{"compound": "CdBe3Te4", "space_group": "R3m", "method": "DFT (r2SCAN)", "density [g/cc]": 5.285, "mean nearest-neighbour (NN) spacing [angstrom]": 2.485, "lattice parameter a [angstrom]": 4.135, "c lattice constant [angstrom]": 41.38, "mean Be-site bond distance (CN = 4) [angstrom]": 2.493}
{"compound": "tetragonal Ag2 Pb1 Si1 Te4", "space_group": "No. 121", "method": "DFT (r2SCAN)", "density [g/cc]": 5.926, "mean nearest-neighbour (NN) spacing [angstrom]": 2.679, "lattice parameter a [angstrom]": 6.786, "c lattice constant [angstrom]": 11.70, "mean Pb-site bond distance (CN = 4) [angstrom]": 3.185}
{"compound": "rhombohedral C4 Ti3 W1", "space_group": "No. 166", "method": "DFT-PBEsol", "density [g/cc]": 7.824, "mean nearest-neighbour (NN) spacing [angstrom]": 2.146, "lattice parameter a [angstrom]": 3.038, "c lattice constant [angstrom]": 29.91, "mean W-site bond distance (CN = 6) [angstrom]": 2.155}
{"compound": "cubic Cd1 Cu4 Sc1", "space_group": "No. 216", "system": "(110)-plane biaxial strain: +2.4%", "method": "DFT (r2SCAN)", "density [g/cc]": 7.752, "mean nearest-neighbour (NN) spacing [angstrom]": 2.603, "min. Cu–1NN distance [angstrom]": 2.425, "longest Cu–neighbour distance in the first coordination sphere [angstrom]": 2.540, "strain along the (110) plane normal [%]": -1.624}
{"compound": "tetragonal In3 N1 Sb2", "space_group": "No. 119", "method": "DFT (r2SCAN)", "density [g/cc]": 6.102, "mean nearest-neighbour (NN) spacing [angstrom]": 2.550, "lattice parameter a [angstrom]": 4.271, "c lattice constant [angstrom]": 17.96, "mean N-site bond distance (CN = 4) [angstrom]": 2.333}
{"compound": "rhombohedral Li1 N1 O1 Si1", "space_group": "No. 160", "method": "DFT (r2SCAN)", "density [g/cc]": 2.857, "mean nearest-neighbour (NN) spacing [angstrom]": 1.711, "lattice parameter a [angstrom]": 2.917, "c lattice constant [angstrom]": 15.39, "mean Si-site bond distance (CN = 4) [angstrom]": 1.739}
{"compound": "rhombohedral C1 Lu1 S1 Sc1", "space_group": "No. 160", "method": "DFT (r2SCAN)", "density [g/cc]": 6.730, "mean nearest-neighbour (NN) spacing [angstrom]": 2.456, "lattice parameter a [angstrom]": 3.529, "c lattice constant [angstrom]": 18.12, "mean Lu-site bond distance (CN = 6) [angstrom]": 2.572}
{"compound": "hexagonal C2 Mo4 P1 Zn1", "space_group": "No. 187", "method": "DFT (r2SCAN)", "density [g/cc]": 8.069, "mean nearest-neighbour (NN) spacing [angstrom]": 2.247, "lattice parameter a [angstrom]": 3.117, "c lattice constant [angstrom]": 12.33, "mean Mo-site bond distance (CN = 3) [angstrom]": 2.132}
{"compound": "hexagonal Ag5 Rb1", "space_group": "No. 191", "method": "DFT (r2SCAN)", "density [g/cc]": 7.684, "mean nearest-neighbour (NN) spacing [angstrom]": 2.921, "lattice parameter a [angstrom]": 5.869, "c lattice constant [angstrom]": 4.527, "average distance from the Ag site to its first coordination shell [angstrom]": 2.863}
{"compound": "cubic Cd1 La1 Sc1 Zn1", "space_group": "No. 216", "method": "DFT (r2SCAN)", "density [g/cc]": 6.079, "mean nearest-neighbour (NN) spacing [angstrom]": 3.177, "lattice parameter a [angstrom]": 7.338, "mean Zn-site bond distance (CN = 8) [angstrom]": 3.177}
{"compound": "hexagonal Cs1 La1 S2", "space_group": "No. 194", "method": "DFT-PBEsol", "density [g/cc]": 4.441, "mean nearest-neighbour (NN) spacing [angstrom]": 3.039, "lattice parameter a [angstrom]": 4.281, "c lattice constant [angstrom]": 15.83, "mean La-site bond distance (CN = 6) [angstrom]": 2.889}
{"compound": "MgI2", "space_group": "I-42d", "observed": "MgI2 (P-3m1): density 4.4 g/cm³", "method": "DFT-PBEsol", "density [g/cc]": 3.779, "mean nearest-neighbour (NN) spacing [angstrom]": 2.738, "c lattice constant [angstrom]": 11.97, "mean I-site bond distance (CN = 2) [angstrom]": 2.738}
{"compound": "monoclinic Na1 S1 Sb1", "space_group": "No. 11", "method": "DFT (r2SCAN)", "density [g/cc]": 3.403, "mean nearest-neighbour (NN) spacing [angstrom]": 2.523, "lattice parameter a [angstrom]": 5.304, "lattice constant b [angstrom]": 4.430, "c lattice constant [angstrom]": 7.356, "conventional unit cell angle β [deg]": 93.49}
{"compound": "triclinic Ge1 N4 O2 Ti3", "space_group": "No. 1", "method": "DFT (r2SCAN)", "density [g/cc]": 3.189, "mean nearest-neighbour (NN) spacing [angstrom]": 1.816, "lattice parameter a [angstrom]": 5.340, "lattice constant b [angstrom]": 5.790, "c lattice constant [angstrom]": 5.818, "avg. distance from Ge to its 4 NNs [angstrom]": 1.817}
{"compound": "tetragonal As1 O2 Sc2", "space_group": "No. 139", "method": "DFT-PBEsol", "density [g/cc]": 4.405, "mean nearest-neighbour (NN) spacing [angstrom]": 2.268, "lattice parameter a [angstrom]": 3.527, "c lattice constant [angstrom]": 11.93, "mean Sc-site bond distance (CN = 4) [angstrom]": 2.043}
{"compound": "tetragonal Bi4 Ga1 In3", "space_group": "No. 115", "method": "DFT (r2SCAN)", "density [g/cc]": 7.032, "mean nearest-neighbour (NN) spacing [angstrom]": 2.868, "lattice parameter a [angstrom]": 4.706, "c lattice constant [angstrom]": 13.33, "mean Bi-site bond distance (CN = 4) [angstrom]": 2.884}